First-principles data

Formula	Symmetry	Method	Net moment [μB per atom]
ZrOSe	R-3m, No. 166	r²SCAN+rVV10	0.00
MoMn3C	Pm-3m	DFT (r2SCAN)	0.00
CaRuInGe<sub>2</sub>	C2/m, No. 12	DFT (r2SCAN)	0.00
Al<sub>4</sub>GeO<sub>8</sub>	C2/m, No. 12	hybrid DFT (HSE06)	0.00